Calculated properties

## AgCd2AlTe4 (I-42m), antisite Cd on the Al sublattice
r2SCAN+rVV10 with HSE06 band edges results
number of unpaired spins in charge state 0: 1
number of unpaired spins in charge state -1: 0.00

## CuAsO4 (C2/m), vacant Cu site
r2SCAN+rVV10 with HSE06 band edges results
remark: further charges may be stable
number of unpaired spins in charge state +3: 0.00
number of unpaired spins in charge state +2: 1
number of unpaired spins in charge state 0: 1
number of unpaired spins in charge state -2: 1
number of unpaired spins in charge state -3: 0.00

## La2NBr2F (Ibam), vacant Br site
r2SCAN with HSE06 band edges results
number of unpaired spins in charge state +1: 0.00
number of unpaired spins in charge state 0: 1

## FeSbSe (P21/c), H interstitial defect
r2SCAN with HSE06 band edges results
number of unpaired spins in charge state +1: 0.00
number of unpaired spins in charge state 0: 1

## Zn3WN4 (Pmn21), Zn vacancy, site 2a at 0 0.17 0
r2SCAN with HSE06 band edges results
remark: further charges may be stable
number of unpaired spins in charge state -1: 1
number of unpaired spins in charge state -2: 0.00

## Cs3Y(PO4)2 (P21), substitutional Zr impurity at the Y site, 2a (0.16, 0.15, 0.66)
r2SCAN with HSE06 band edges results
number of unpaired spins in charge state +1: 0.00
number of unpaired spins in charge state 0: 1
number of unpaired spins in charge state -1: 2

## La2GeI2 (R-3m), substitutional vanadium impurity at the La site
r2SCAN+rVV10 with HSE06 band edges results
remark: further charges may be stable
number of unpaired spins in charge state +2: 0.00
number of unpaired spins in charge state +1: 1
number of unpaired spins in charge state 0: 2
number of unpaired spins in charge state -1: 3

## β-RuP4 (P-1), O on P's site, site 2i at 0.27 0.43 0.45
r2SCAN with HSE06 band edges results
number of unpaired spins in charge state +1: 0.00
number of unpaired spins in charge state 0: 1
number of unpaired spins in charge state -1: 0.00

## Cu2InAlS4 (I-4), substitutional Mg impurity at the Al site
r2SCAN with HSE06 band edges results
number of unpaired spins in charge state 0: 1
number of unpaired spins in charge state -1: 0.00

## IrSbS (Pbca), vacant S site
r2SCAN with HSE06 band edges results
remark: further charges may be stable
number of unpaired spins in charge state 0: 0.00
number of unpaired spins in charge state -1: 1

## AgInSeS (Cc), N on S's site
r2SCAN+rVV10 with HSE06 band edges results
number of unpaired spins in charge state 0: 1
number of unpaired spins in charge state -1: 0.00

## Cd3SeS2 (Fdd2), antisite Se on the Cd sublattice, Wyckoff position 16b at (0.01, 0.08, 0.5)
r2SCAN+rVV10 with HSE06 band edges results
number of unpaired spins in charge state +2: 0.00
number of unpaired spins in charge state +1: 1
number of unpaired spins in charge state 0: 0.00
number of unpaired spins in charge state -1: 1
number of unpaired spins in charge state -2: 0.00

## rhombohedral LAO (R-3c), substitutional F impurity at the O site
r2SCAN with HSE06 band edges results
remark: further charges may be stable
number of unpaired spins in charge state +1: 0.00
number of unpaired spins in charge state 0: 1

## inverse spinel magnesium orthostannate (Imma), antisite Sn on the Mg sublattice, Wyckoff 4c, x = 0.25, y = 0.25, z = 0.25
r2SCAN with HSE06 band edges results
remark: further charges may be stable
number of unpaired spins in charge state +2: 0.00
number of unpaired spins in charge state +1: 1

## tetragonal PTO, Ru interstitial defect
r2SCAN with HSE06 band edges results
remark: further charges may be stable
number of unpaired spins in charge state +4: 4
number of unpaired spins in charge state +1: 1
number of unpaired spins in charge state 0: 0.00

## tuite (tricalcium phosphate), substitutional N impurity at the O site, Wyckoff site 18h, x = 0.16, y = 0.84, z = 0.57
r2SCAN with HSE06 band edges results
remark: further charges may be stable
number of unpaired spins in charge state +3: 0.00
number of unpaired spins in charge state +1: 0.00
number of unpaired spins in charge state 0: 1
number of unpaired spins in charge state -1: 0.00